Ca2Si3C (R32)
functional: GGA-PBEsol
density of states within about 0.4 eV of the Fermi energy: 0.304 states/eV per atom

MoTiN2 (P-6m2), Bi incorporated on the Ti sublattice (BiTi), substitution level 1/9
functional: GGA-PBE
density of states within about 0.4 eV of the Fermi energy: 0.425 states/eV per atom

tin (Sn) (P63/mmc), substitutional P (PSn) (site 1 of 2), with 12.5% phosphorus
functional: revPBE
remark: doubtful
density of states within about 0.4 eV of the Fermi energy: 0.239 states/eV per atom

NbTi5N6 (C2/m), neutral Nb-on-Ti antisite defect (NbTi) (site 1 of 3), cell size N_atoms = 36
functional: GGA-PBEsol
density of states within about 0.4 eV of the Fermi energy: 0.418 states/eV per atom

TaPtS3Se (P3m1), Cl substituting for S (site 2 of 3), 1 in 12
functional: PBE+D3(BJ)
density of states within about 0.4 eV of the Fermi energy: 0.410 states/eV per atom

Pt3TiSSe7 (Pm), Br incorporated on the Se sublattice (BrSe) (site 6 of 7), with 14.3% bromine
functional: GGA-PBE
density of states within about 0.4 eV of the Fermi energy: 0.349 states/eV per atom

WTaSe4 (P-6m2), neutral W vacancy (VW), cell size N_atoms = 24
functional: GGA-PBE
remark: doubtful
density of states within about 0.4 eV of the Fermi energy: 0.691 states/eV per atom

W4GeSi7 (Amm2), Ni incorporated on the Si sublattice (NiSi) (site 1 of 5), substitution level 1/21
functional: r2SCAN meta-GGA
density of states within about 0.4 eV of the Fermi energy: 0.278 states/eV per atom